Computed values

At the RPBE on r2SCAN geometries level, Na migration by the vacancy mechanism in NiAl (Pm-3m) (on Ni's site, paired with a vacancy of Ni) (remark: not checked against measurements; an upper bound; activation energies built on it missed their lab check) shows a 3D migration barrier of 2.46 eV and an E_saddle,max (solute hops) − E_min (solute–vacancy pair) of 1.05 eV.
According to r2SCAN on r2SCAN+rVV10 geometries, reacted Si2Cl6 (split into Cl5Si2 (on Si) and Cl (on Si)) on adsorbate-free Si(100) with buckled Si-Si dimers in a p(2×2) arrangement (surface concentration Γ = 0.85 nm⁻²) (remark: other products may be lower) has an adsorbate-induced vacuum level shift relative to the adsorbate-free surface of -0.03 eV.
At the optB88-vdW//rev-vdW-DF2 level, a MoSi2(101) slab (I4/mmm, tetragonal) (outer planes as cut: Si/Si/Mo/Si at depths of 0.0/1.0/2.0/3.0 Å, axes: 3.2 × 3.2 × 7.9 Å) (remark: not checked against measurements) shows a work function Φ of 5.76 eV. In the lab, MoSi2 (I4/mmm) shows a work function of 4.73 eV.
According to r2SCAN+rVV10, the reaction [C4H12NSi]* + Mo(C6H6)2 → [C4H12NSi]Mo(C6H6)* + C6H6 at a full inhibitor layer of bis(dimethylamino)dimethylsilane (bound by SiMe2(NMe2)2 + H* → SiC4H12N* + C2H7N; 2.1 per nm²) on OH-terminated amorphous SiO2 (4.1 OH nm⁻²) (A = 1.45 nm² per cell) (remark: not checked against measurements; a structure isn't fully relaxed; one patch of a glass that a learned potential made; the slab has a lower form) has a ΔE, separated reactants → separated products of 1.95 eV.
According to r2SCAN with semicore states, an O atom (bonded to 1 In, 1 Ga and 1 Zn at 1.84 to 2.05 Å) in amorphous InGaZnO4 (defect-free, quenched sample 3) (remark: such values missed their lab check; a learned potential made the glass) has an oxygen-17 quadrupolar coupling C_Q of 5.25 MHz.
At the PBE0-D3(BJ)//ωB97X-D3(BJ) level, the gas-phase dissociative electron attachment e⁻ + pyridazine → C4H3N2 (SMILES [c]1ccnnc1) + H⁻ (remark: not checked against measurements) shows a thermochemical threshold at 0 K of 4.02 eV.
At the DD-RSH-CAM level, palladium substituting for silicon (PdSi) in sinoite (Si2ON2) (remark: a further charge may be stable; the carriers may be the host's own; a charge may not be stable) shows a most positive stable charge of 2 e.
At the r2SCAN+rVV10 level, a normal As–As bond in the vicinity of the In0.5Ga0.5As(001)/Al2O3 interface (In0.5Ga0.5As with As termination) (1.2 Å into the In0.5Ga0.5As from interface 2, the lower As-terminated (001) face of In0.5Ga0.5As against Al2O3, total charge 0, reaction: As-As + H2 → As-H + H-As) (remark: one path at one site in one model; a higher saddle may be missing; more than one step, with one saddle converged; not checked against measurements) shows an ETS − E(site⁰) − E(H2, gas) of 0.85 eV.
According to ωB97M-V//ωB97X-D3(BJ), the gas-phase ion-pair formation e⁻ + GaMe3(AsH3) → GaMe2(AsH3)⁺ + CH3⁻ + e⁻ (remark: not checked against measurements) has a thermochemical threshold at 0 K of 8.46 eV.
According to optB88-vdW//rev-vdW-DF2, the reaction Ni(CH2CHCH2)Cp(g) + 6 SiH2Cl2(g) → NiSi2(s) + CpH(g) + 4 SiHCl3(g) + CH3CHCH2(g) + 3 H2(g) (remark: this method missed its lab check, putting depositions too far uphill) has a reaction energy without zero-point or thermal corrections of -2.25 eV, a reaction free energy at 200 °C with each gas at 1 bar of -3.12 eV, a reaction free energy at 300 °C with each gas at 1 bar of -3.30 eV and a reaction free energy at 400 °C with each gas at 1 bar of -3.48 eV.
At the PBEsol level, wurtzite GaN with Li on 4.17% of the cation sites and Nb on 4.17% of the cation sites (stress-free, one quasi-random Ga44Li2Nb2N48 cell) (remark: not checked against measurements) shows a c-axis longitudinal acoustic velocity with piezoelectric stiffening of 7.62 km s⁻¹.
At the rev-vdW-DF2 level, a 4-layer stack of WS2 in AbA BcB CaC AbA stacking (sites lettered from the bottom, anions in capitals, doped by two symmetric gates, carriers at 300 K, atoms held fixed) (remark: not checked against measurements) shows a fraction of the added charge held by layer 3 from the bottom with the stack doped to 1×10¹³ electrons per cm² of 0.23, a fraction of the added charge held by layer 4 from the bottom with the stack doped to 1×10¹³ electrons per cm² of 0.08, a fraction of the added charge held by layer 1 from the bottom with the stack doped to 3×10¹³ electrons per cm² of 0.32, a fraction of the added charge held by layer 2 from the bottom with the stack doped to 3×10¹³ electrons per cm² of 0.29, a fraction of the added charge held by layer 3 from the bottom with the stack doped to 3×10¹³ electrons per cm² of 0.23 and a fraction of the added charge held by layer 4 from the bottom with the stack doped to 3×10¹³ electrons per cm² of 0.16.